Crystal & Space group & Case & Functional & Remark & Calculated lowest direct band-gap energy E_dir [eV] & experiment \\
\hline
LaCuO₃ & P2₁/c, No. 14 & (100) surface, 12.8 Å slab & DFT (r2SCAN) & - & 1.376 & - \\
Hf₂CN₄ & P3̄m1, No. 164 & (101̄1) surface, 14.2 Å slab & DFT (PBEsol) & - & 2.724 & - \\
Ag₂HgGeS₂Se₂ & Fmm2, No. 42 & (110) surface, 14.4 Å slab & hybrid DFT (HSE06) & - & 1.356 & - \\
AgBi₂Se₃Cl & P2₁/m, No. 11 & (010) surface, 8.2 Å slab & DFT (r2SCAN) & - & 1.072 & - \\
Ba2AlSiP & P21/m & (010) surface, 13.0 Å film & HSE12 & - & 0.964 & - \\
GaAlBAs₃ & Imm2, No. 44 & (100) surface, 9.4 Å slab & DFT (r2SCAN) & doubtful: the gap is so narrow that the bands may be crossed or inverted & 0.825 & - \\
InGa3N2As2 & Cm & (010) surface, 3.6 Å film & DFT-LDA & - & 1.719 & - \\
AgInSe2 & R3m & (11-20) surface, 6.5 Å film & vdW-DF-C09 & - & 0.727 & bulk AgInSe2 (chalcopyrite, I-42d): band gap = 1.24 eV (300 K) \\
Rb₂AgCl₇ & C2/m, No. 12 & (010) surface, 10.3 Å slab & hybrid DFT (HSE06) & - & 1.669 & - \\
Sr2CaBN3 & P4/mmm & (110) surface, 10.4 Å film & rev-vdW-DF2 & - & 0.998 & - \\
Mg₂ZnTe₃ & Cc, No. 9 & (010) surface, 13.4 Å slab & HSEsol & - & 2.937 & - \\
potassium trichloride (KCl₃) & P1̄, No. 2 & (001) surface, 7.6 Å slab & hybrid DFT (HSE06) & - & 4.398 & - \\
Cs2RbI3 & Immm & - & DFT (PBEsol) & - & 3.853 & - \\
La₂PbI₂ & P3̄m1, No. 164 & isolated sheet, 1 layer thick & rVV10 & - & 0.408 & - \\
NbSe₂Cl₂ & P1̄, No. 2 & isolated sheet, 1 layer thick & r²SCAN+D3(BJ) & - & 1.392 & - \\
ScInS₃ & Cmc2₁, No. 36 & isolated sheet, 1 layer thick & rVV10 & - & 1.920 & - \\